First-principles data

* Si(111) with one H bonded to every outermost Si atom, etch step (*Si)GeH3 + HCl(g) → *SiH + GeH3Cl(g) (HCl breaking the last Ge-Si back bond), 1.15 nm² surface cell: transition-state theory on HSE06-D3(BJ)//r²SCAN+rVV10 (remark: r2SCAN+rVV10 missed its lab check on barriers) log10 r (r in s⁻¹ per free site) from the gas phase at 1 Torr, 25 °C -22.7, log10 r (r in s⁻¹ per free site) from the gas phase at 1 Torr, 250 °C -11.9, log10 r (r in s⁻¹ per free site) from the gas phase at 1 Torr, 600 °C -6.1, log10 of the surface reaction rate constant in s⁻¹ at 25 °C, from the adsorbed state -16.4, log10 of the surface reaction rate constant in s⁻¹ at 250 °C, from the adsorbed state -4.6
* α-quartz SiO₂, N(O)-C(O) pair, charge 0, spin 1/2, about C1 symmetry, nucleus: N with 1 C at 1.45 Å and 2 Si at 1.75 to 1.76 Å, part of the defect, 1.45 Å from the atom with the most spin: HSE06 PAW-sphere p spin population of the atom 0.107 electrons
* amorphous InGaZnO4 (cooled at 270 K/ps), O atom (bonded to 3 Ga; 2.93 Å from the defect) at an O vacancy holding two H (charge +2; as one H on metal and a hydroxyl; the missing O was bonded to 2 Ga and 1 Zn; nearest metals Ga at 1.8 Å, Zn at 1.9 Å, Ga at 2.4 Å, In at 2.8 Å and Zn at 3.6 Å): r2SCAN (remark: such values missed their lab check; a learned potential made the glass; includes a lasting rearrangement of the glass) ¹⁷O quadrupolar coupling constant C_Q 6.51 MHz, electric-field-gradient (EFG) asymmetry η 0.10
* Cu(111) (clean surface), reaction Hf(NO3)4 → HfN4O12* (with its ring open) at a full inhibitor layer of butanethiol (bound by BuSH → C4H9S* + ½ H2; 6.1 per nm²), 1.48 nm² periodic slab, gas held at 10 Pa: transition-state theory on r²SCAN+rVV10 (remark: not checked against measurements; a higher saddle may lie on the way; a product has no bond to the surface, and might desorb; a surface atom is drawn up, over an unknown barrier; an unconfirmed saddle; with estimated vibrations) log10(r_net / s⁻¹) per site at 150 °C, competing reactions neglected -27.0, log10(r_net / s⁻¹) per site at 250 °C, competing reactions neglected -22.1, log10(r_net / s⁻¹) per site at 350 °C, competing reactions neglected -18.7
* zinc blende SiGe, Sb(Si)-B(Ge) pair, ordered phase of the alloy, minimum-energy defect configuration at each q: DD-r²SCAN (remark: not checked against measurements) relaxation volume in charge state 0 -8.0 Å³, formation energy sensitivity to equibiaxial tensile strain in the (001) plane for the defect with charge 0, ∂E_form/∂ε 56 meV/%, rate of change of the formation energy with uniaxial-stress tensile strain along [110], q = 0, lowest value over orientations 21 meV/%, rate of change of the formation energy with uniaxial-stress tensile strain along [110], q = 0, highest value over orientations 33 meV/%
* amorphous GaZnO_x (Ga/Zn = 1/1), O atom (bonded to 1 Ga and 2 Zn; 3.09 Å from the defect) at interstitial H (charge -1; as H on metal; nearest metals Zn at 1.7 Å, Zn at 1.9 Å, Ga at 2.4 Å, Ga at 3.2 Å and Zn at 3.3 Å): LAK on r²SCAN geometries (remark: such values missed their lab check; a learned potential made the glass; usually not the lowest form at this charge) ¹⁷O quadrupolar coupling constant C_Q -3.02 MHz
* Ge–H bond breaking by F⁻ attack on Ge(SiH₃)₃-H in water (cluster model for SiGe), microsolvated by 3 additional H2O, c(etchant) = 1 mol/L, direct path without an adduct: r²SCAN-D4/SMD//B3LYP-D4 (remark: this method missed its lab check; a lower path may exist; ωB97M-V's barriers for Ge and SiGe are far above those from measured etch rates) ΔG‡ at 25 °C (maximum rise in G from the reactants or any prior minimum) 179.0 kJ mol⁻¹, log10 of the pseudo-first-order Eyring rate constant per bond in s⁻¹ at 25 °C and 1 mol/L etchant -18.6
* La,Y-codoped t-ZrO₂ (P42/nmc) with 3.12% La and 3.12% Y on the cation sublattice and 1.56% of O sites vacant for charge compensation, fully relaxed, single Zr₃₀LaYO₆₃ SQS: r²SCAN+rVV10 (remark: not checked against measurements) shortest lattice parameter of the pseudocubic cell 5.108 Å, intermediate pseudocubic lattice parameter 5.111 Å, longest pseudocubic lattice constant 5.206 Å